DFT results

Within r²SCAN+rVV10, neutral interstitial H in tavorite LiCoSO4F (32-atom cell, chemical potentials of the pure elements) (remark: doubtful: it includes the strain energy of another functional's geometry) is found to have a defect formation energy of 1.30 eV. Within rev-vdW-DF2, a neutral Ti antisite on the Cr site in rhombohedral Ti2Cr2C3N (R-3m) (32-atom cell, chemical potentials of the pure elements) (remark: doubtful: it includes the strain energy of another functional's geometry) is found to have a defect formation energy of -1.95 eV. A neutral Au interstitial in BaMg2Au2 (I4/mmm) (25-atom cell, from the pure elements) was studied in hybrid DFT (HSE06) (remark: doubtful: it includes the strain energy of another functional's geometry), where its defect formation energy equals 0.78 eV. A neutral La vacancy (14-fold site) in La5Ga2Sn (I4/mcm) (32-atom cell, from the pure elements) was studied in r²SCAN+rVV10 (remark: doubtful: it includes the strain energy of another functional's geometry), where its defect formation energy equals 1.77 eV. A neutral In vacancy (site 2 of 3) in monoclinic In5Sn2Bi4 (P2/m) (33-atom cell, chemical potentials of the pure elements) was studied in MACE-MPA-0 (machine-learned potential), where its defect formation energy equals 0.19 eV. Within DFT (PBEsol), a neutral native N interstitial in tetragonal Hf4NbN4 (I4/m) (36-atom cell, chemical potentials of the pure elements) is found to have a defect formation energy of -2.49 eV. A neutral Sb vacancy (site 7 of 7) in rhombohedral Ga2Al5Sb7 (R3m) (42-atom cell, chemical potentials of the pure elements) was studied in r²SCAN+D3(BJ), where its defect formation energy equals 3.99 eV. A neutral Zr antisite on the Y site in tetragonal Y2ZrInO (P4/mmm) (30-atom cell, chemical potentials of the pure elements) was studied in DFT (r2SCAN), where its defect formation energy equals 0.55 eV. A neutral Ba vacancy in orthorhombic Ba2Pt5Ga4 (Fmmm) (33-atom cell, chemical potentials of the pure elements) was studied in PET-OMAD-S (machine-learned potential), where its defect formation energy equals 2.63 eV. Within DFT (PBEsol), a neutral Co antisite on the Sb site (next to 2 Co) in rhombohedral Co3AuSb12 (R-3) (32-atom cell, chemical potentials of the pure elements) is found to have a defect formation energy of 2.18 eV. A neutral Nb vacancy (site 3 of 5) in tetragonal Nb14VPt (P4/mmm) (32-atom cell, chemical potentials of the pure elements) was studied in PET-OMat-S (machine-learned potential), where its defect formation energy equals 2.15 eV. A neutral Se vacancy in a sheet of PtSe2Br2 (20-atom cell, from the pure elements) was studied in MACE-MPA-0+D3(BJ) (machine-learned potential), where its defect formation energy equals 2.12 eV. A neutral Ge vacancy in monoclinic GeSeTe (C2) (36-atom cell, chemical potentials of the pure elements) was studied in DFT (PBEsol), where its defect formation energy equals 1.23 eV. Within DFT (r2SCAN), a neutral In-on-Sc antisite in Sc2In3 (P4/m) (30-atom cell, Sc-rich) is found to have a defect formation energy of 2.25 eV. Within DFT (r2SCAN), a neutral Ni vacancy (site 4 of 4) in Co3Ni7 (C2/m) (30-atom cell, Ni-rich) is found to have a defect formation energy of 1.59 eV. Within DFT (PBEsol), a neutral Ga antisite on the In site (site 4 of 4) in monoclinic In4GaAl3N8 (Pm) (32-atom cell, chemical potentials of the pure elements) is found to have a defect formation energy of -1.37 eV.